Simulation summary

We ran vdW-DF-cx on Hf4ZrTi3O4 (Cm) (remark: doubtful: it includes the strain energy of another functional's geometry) and found that its energy relative to the composition-weighted average of HfTiO and HfZrO in their P2/m forms is 11.05 meV/atom.